tetragonal BaFe₂C₂ in I4/mmm, tetragonal, -3% biaxial strain in the (001) plane
functional: HSE06
mean atomic volume: 13.1 Å^3/atom

orthorhombic Ta₅Mo in Cmmm, orthorhombic
functional: HSE06
mean atomic volume: 17.6 Å^3/atom

orthorhombic MgPt₂Ni in Cmmm, orthorhombic
functional: MACE-MPA-0 (machine-learned potential)
mean atomic volume: 14.4 Å^3/atom

tetragonal Ru₂CoAl₃ in P4/mmm, tetragonal
functional: HSE06
mean atomic volume: 12.5 Å^3/atom